DFT-LDA predicts that CoAuCuIn in F-43m, #216 has an a-axis length of 6.081 Å.